At the r2SCAN on HSE06 geometries level, the v_{Al}–Si_{Al} pair in 2H-AlN (charge 0, spin 1, about C1 symmetry, nucleus: Al with 4 N at 1.87 to 1.90 Å, 1.87 Å from the atom with the most spin) shows a ²⁷Al nuclear quadrupole coupling constant (NQCC) of 2.93 MHz and a spin density integrated over the atom's Voronoi cell of -0.002 electrons.
At the PBEsol on HSE06 geometries level, Zr on Al's site next to interstitial H in alpha-Al2O3 (space group R-3c) (charge +1, spin 1/2, about C1 symmetry, nucleus: Al with 6 O at 1.88 to 1.94 Å and 1 H at 1.95 Å, 1.95 Å from the atom with the most spin) (remark: this charge is never the stable one) shows a ²⁷Al nuclear quadrupole coupling constant (NQCC) of 1.18 MHz and a spin density integrated over the atom's Voronoi cell of -0.001 electrons.